Calculated properties

When Br4Cl2K2Se [I4/m, tetragonal] is calculated with PBEsol, the formation enthalpy is -1.1 eV atom⁻¹.

When Pb7S6Te [R-3m, rhombohedral] is calculated with r2SCAN (remark: doubtful), the harmonic average of the effective mass of holes over crystal directions is 0.161 m_e.

We ran PBEsol on CaGeO6Se [P312, trigonal] and found that its Hill shear modulus is 63.96 GPa, its modulus of elasticity (Hill average) is 163.2 GPa, its elastic stiffness c11 is 286.7 GPa, its elastic stiffness c12 is 117.6 GPa and its elastic stiffness c13 is 57.38 GPa.

When RbMnSe2 [C2/c] is calculated with r2SCAN, the magnetic moment is 0.0 Bohr magnetons per atom.